First-principles data

tetragonal Ag$_4$Cu$_3$ in I4/mmm, (001) facet, film thickness 12.6 Å | PBEsol | density of states within about 0.2 eV of the Fermi level: 0.278 states/eV per atom
orthorhombic Hf$_2$BN in Cmcm | r²SCAN+SOC | density of states within about 0.2 eV of the Fermi level: 0.271 states/eV per atom
hexagonal Y$_3$NiAl$_3$Ge$_2$ in P$\bar{6}$2m, (10$\bar{1}$0) facet, film thickness 17.9 Å | vdW-DF | density of states within about 0.2 eV of the Fermi level: 0.463 states/eV per atom
trigonal ordered Hf$_{0.5}$Zr$_{0.5}$As$_{0.5}$P$_{0.5}$ in P$\bar{3}$m1, (11$\bar{2}$0) facet, film thickness 3.7 Å | rev-vdW-DF2 | density of states within about 0.2 eV of the Fermi level: 0.490 states/eV per atom
orthorhombic Mg$_2$ZnSi in Amm2, (010) facet, film thickness 7.8 Å | r2SCAN | density of states within about 0.2 eV of the Fermi level: 0.419 states/eV per atom
MgZrAg in P4/nmm, (100) surface, 11.5 Å film | r2SCAN | density of states within about 0.2 eV of the Fermi level: 0.598 states/eV per atom
tetragonal PtPd$_3$ in I4/mmm, (100) facet, film thickness 7.8 Å | r²SCAN+SOC | density of states within about 0.2 eV of the Fermi level: 1.690 states/eV per atom
cubic CrCo$_3$ in Pm$\bar{3}$m | r2SCAN (remark: doubtful: the cells may be in different spin or electronic states, so their differences needn't come from the stated change) | density of states within about 0.2 eV of the Fermi level: 1.198 states/eV per atom | spin polarisation near the Fermi level: -19.56 % | largest spin moment on one atom: 1.190 μB
orthorhombic Ti$_5$C$_4$O in Immm, (001) facet, film thickness 7.6 Å | r2SCAN | density of states within about 0.2 eV of the Fermi level: 0.236 states/eV per atom
hexagonal ZrTa$_2$NbN$_4$ in P$\bar{6}$m2 | r²SCAN+D3(BJ) | density of states within about 0.2 eV of the Fermi level: 0.219 states/eV per atom
tetragonal Ti$_2$Ni$_2$Sn in P4$_2$/mnm, (100) facet, film thickness 6.7 Å | GAM | density of states within about 0.2 eV of the Fermi level: 0.968 states/eV per atom
tetragonal Hf$_8$Al in I4/mmm, (110) facet, film thickness 13.2 Å | PBEsol | density of states within about 0.2 eV of the Fermi level: 1.581 states/eV per atom
tetragonal Au$_5$Zn$_4$Ge in P4/mmm, (101) facet, film thickness 9.4 Å | HSE12s | density of states within about 0.2 eV of the Fermi level: 0.323 states/eV per atom
Mn$_3$Sb, (111)-oriented slab, approximately 9 Å thick, with Rh on the outermost Mn sites | HSE06 | density of states within about 0.2 eV of the Fermi level: 0.303 states/eV per atom | spin polarisation near the Fermi level: -4.77 % | largest spin moment on one atom: 3.748 μB
NaCl-type cerium monoxide | LDA | density of states within about 0.2 eV of the Fermi level: 1.760 states/eV per atom | mean Fermi velocity: 1.469 10⁵ m/s
monoclinic Hf$_3$TaNb$_2$C$_6$ in C2/m, (010) facet, film thickness 4.8 Å | PBEsol | density of states within about 0.2 eV of the Fermi level: 0.547 states/eV per atom